bare GaN(10-10), ordered monolayer of C6H6O (R-OH → RO* + H*, R = phenyl, H* on a surface anion) by BEEF-vdW on rev-vdW-DF2 geometries (remark: not checked against measurements; a small difference, which magnifies errors) → differential reaction energy per molecule from 2.43 to 3.04 molecules/nm² (negative = favorable) -2.9 eV, differential reaction energy per molecule from 3.04 to 4.06 molecules/nm² (negative = favorable) -1.5 eV
bare W(110) substrate, ordered monolayer of the carboxylic acid C12H24O2 (R-COOH → RCOO* + ½ H2, R = undecyl) by rev-vdW-DF2 (remark: not checked against measurements; a small difference, which magnifies errors; at one density or more, a carboxylate has bent over, and binds through its carbon too) → differential reaction energy per molecule from 3.54 to 4.04 molecules/nm² (negative = favorable) -1.7 eV
bare (0001)-oriented α-Al₂O₃ substrate, ordered monolayer of the phosphonic acid C6H2F5O3P (R-PO(OH)2 → RPO3H* + H*, R = pentafluorophenyl, H* on a surface anion) by BEEF-vdW on rev-vdW-DF2 geometries (remark: not checked against measurements; a small difference, which magnifies errors; at one density or more, protons moved, so the layer isn't quite the equation's product; at one density or more, includes a rearrangement of the surface) → differential reaction energy per molecule from 2.04 to 2.56 molecules/nm² (negative = favorable) -4.8 eV, differential reaction energy per molecule from 2.56 to 3.41 molecules/nm² (negative = favorable) -2.0 eV
bare Cu(100) substrate, ordered monolayer of the thiol C6H5F9S (R-SH → RS* + ½ H2, R = 1H,1H,2H,2H-perfluorohexyl) by r2SCAN+rVV10 on rev-vdW-DF2 geometries (remark: not checked against measurements; without the metal adatoms that real thiolates bind; a small difference, which magnifies errors) → differential reaction energy per molecule from 2.25 to 2.63 molecules/nm² (negative = favorable) -2.1 eV, differential reaction energy per molecule from 2.63 to 3.16 molecules/nm² (negative = favorable) -2.0 eV
bare rutile TiO2(110), ordered monolayer of the sulfonic acid C8H18O3S (R-SO3H → RSO3* + H*, R = octyl, H* on a surface anion) by optB88-vdW on rev-vdW-DF2 geometries (remark: not checked against measurements; sensitive to the slab's thickness; a small difference, which magnifies errors) → differential reaction energy per molecule from 2.61 to 3.49 molecules/nm² (negative = favorable) -2.2 eV
bare Ta(110) substrate, ordered monolayer of the thiol C11H24OS (R-SH → RS* + ½ H2, R = 11-hydroxyundecyl) by BEEF-vdW on rev-vdW-DF2 geometries (remark: not checked against measurements; a small difference, which magnifies errors) → differential reaction energy per molecule from 3.72 to 4.35 molecules/nm² (negative = favorable) -3.7 eV, differential reaction energy per molecule from 4.35 to 5.21 molecules/nm² (negative = favorable) -1.2 eV
bare Ni(111) substrate, ordered monolayer of the thiol C11H25NS (R-SH → RS* + ½ H2, R = 11-aminoundecyl) by BEEF-vdW on rev-vdW-DF2 geometries (remark: not checked against measurements; a small difference, which magnifies errors) → differential reaction energy per molecule from 3.85 to 4.81 molecules/nm² (negative = favorable) -1.5 eV, differential reaction energy per molecule from 4.81 to 5.50 molecules/nm² (negative = favorable) -2.4 eV
clean NiAl(110) surface, ordered monolayer of the thiol C4H10S (R-SH → RS* + ½ H2, R = butyl) by rev-vdW-DF2 (remark: not checked against measurements; a small difference, which magnifies errors) → differential reaction energy per molecule from 3.46 to 4.33 molecules/nm² (negative = favorable) -1.6 eV